| Crystal | System | Functional | Remark | He projectile depth at deepest penetration (from the topmost host atom, positive downward) [Å] | E_recoil,max (slab atoms) [eV] |
|---|---|---|---|---|---|
| clean W(100) surface | one impact of a neutral 8 eV He atom, perpendicular impact, aimed 1.87 Å laterally from a surface W atom at the very top and 0.60 Å from a deeper W atom 1.5 Å beneath the top, 0 K slab | RPBE molecular dynamics | not checked against measurements; the slab relaxed to another structure in this functional; one trajectory, not a mean | 0.28 | 0.45 |